With HSE06 hybrid DFT, we obtain for Mn_Zn in wurtzite zinc oxide (space group P63mc) (neutral, 5 unpaired electrons) a Mn–O distance to the 3 nearest O neighbors of 2.04 Å, a spring constant along the Mn–O axis for each of the 3 nearest O atoms of 6.2 eV/Å², a 4th shortest Mn–O interatomic distance of 2.05 Å and a spring constant along the line from manganese to the 4th closest oxygen atom of 5.6 eV/Å².